Simulation summary

Crystal; Space group; Case; Method; Remark; Result
trigonal Sn2AlLa; #164; using the LaAlGe2 cell parameters; DFT-HSE06; -; N(E) within ~0.2 eV of EF 0.369 states/eV per atom
tetragonal AlSc2N3; #139; -; DFT-PBEsol; -; calculated bandgap 0.17 eV
SrBaSi; P42/mmc; -; DFT-PBEsol; -; volume 38.3 A^3/atom
Ba2SrB2O6; R-3m; -; rSCAN; doubtful: it includes the strain energy of another functional's geometry; formation energy from the elements -3.03 eV/atom